1. Ta5B3 (I4/mmm): r²SCAN density 13.72 g cm⁻³, decomposition energy ΔEd (compound minus competing phases) 316 meV/atom, E_coh 7.67 eV per atom, total DOS at the Fermi energy 0.38 per eV per atom
2. CoPd9Tl2As2 (Cmm2): r²SCAN total magnetic moment per atom 0.00 Bohr magnetons per atom
3. Mn4Al2B4O12Te (I-42m): r2SCAN+U with spin-orbit coupling angle of spin canting 0.00 deg, canting-induced net magnetic moment per magnetic atom 0.039 Bohr magnetons
4. Ir5In (P2/m), spin-paired calculation: r²SCAN mean atomic volume 15.0 Å^3/atom
5. La3MoO6 (P-1): r²SCAN calculated min. direct gap 1.50 eV
6. MoBe4C3 (P63/mmc): diffusion Monte Carlo on cohesion (with LDA's fixed nodes) DMC atomization energy per atom 5.52 eV per atom
7. Cu4TaO4 (P2): r²SCAN formation energy -1.41 eV per atom
8. Mn2PtAl (P63/mmc): r²SCAN maximum local magnetic moment 3.94 Bohr magnetons, saturation magnetic polarisation Js 0.94 T, Fermi-level spin polarization magnitude 13 %, energy gain of the FM state over the most stable alternative spin configuration -132 meV per magnetic atom
9. MoGa2B (Cmcm): r²SCAN mean atomic volume 12.7 Å^3/atom
10. SrNiN (P42/mmc), double counting: fixed, bands: r2scan, kelvin: 600: r2SCAN+DMFT at 600 K with a fixed double counting, paramagnetic DMFT-calculated electronic gap of the paramagnet 0.0 eV, largest screened local moment along one axis from paramagnetic DMFT 0.19 Bohr magnetons, max. local √⟨m_z²⟩ (DMFT) 1.06 Bohr magnetons
11. ScMoSbO6 (P21): r2SCAN+rVV10 formation energy -2.44 eV per atom
12. aragonite (calcium carbonate): r²SCAN high-frequency dielectric constant ε∞ (r2SCAN) 2.76 [observed: CaCO3 (calcite, R-3c): electronic permittivity 2.683 (in the basal plane, extrapolated from visible refractive index, refractive index dispersion)]